Simulation summary

We ran HSE on tungsten on the hafnium site (W(Hf)) in polar orthorhombic hafnium oxide in Pca21 (charge 0, spin 1, about C1 symmetry, nucleus: W with 7 O at 2.04 to 2.25 Å, part of the defect and with the most spin) (remark: transition-metal guests' couplings missed their lab check; much of the isotropic part may be the PAW potential's error; the PAW potential made test molecules' isotropic parts too large; the electron may be partly the host's own; the orbital term is left out, and may be large; the isotropic part lacks core polarization; in a test radical the isotropic part was over 25% off the all-electron value) and found that its principal ¹⁸³W hyperfine coupling constant (smallest in magnitude) is -166 MHz, its principal ¹⁸³W hyperfine coupling constant (second largest in magnitude) is -191 MHz and its ¹⁸³W principal hyperfine coupling constant of largest magnitude is -195 MHz.

When tungsten on the tin site (W(Sn)) in rutile tin dioxide in P42/mnm (charge +1, spin 1/2, about D2h symmetry, nucleus: W with 6 O at 1.95 to 1.99 Å, part of the defect and with the most spin) is calculated with HSE (remark: transition-metal guests' couplings missed their lab check; sensitive to the k-mesh; much of the isotropic part may be the PAW potential's error; the PAW potential made test molecules' isotropic parts too large; the orbital term is left out, and may be large; the isotropic part lacks core polarization; in a test radical the isotropic part was over 25% off the all-electron value), the principal ¹⁸³W hyperfine coupling constant (smallest in magnitude) is -61.1 MHz, the principal ¹⁸³W hyperfine coupling constant (second largest in magnitude) is -68.3 MHz and the ¹⁸³W principal hyperfine coupling constant of largest magnitude is -165 MHz.